Computed values

formula  symmetry  theory  calculated difference between the direct and fundamental G0W0 band gaps without excitonic effects [eV]
two-layer pseudowollastonite (CaSiO₃)  C2/c, #15  G0W0 from r2SCAN  0.05
(NH4)2(Br2)Br2  I4/mmm  G0W0 from r2SCAN  0.00
MgH(BH4)  I212121  G0W0 from r2SCAN  0.59
strontiohurlbutite (SrBe₂(PO₄)₂)  -  G0W0 from r2SCAN  0.00
monoclinic BaB₂O₄  P2₁/c, #14  G0W0 from r2SCAN  0.06
tetragonal MgGa₂S₄  I4̄, #82  G0W0 from r2SCAN  0.00
tetragonal SrZrO₃  I4/mcm, #140  G0W0 from r2SCAN  0.08
orthorhombic Li₃TaO₄  Pmn2₁, #31  G0W0 from r2SCAN  0.23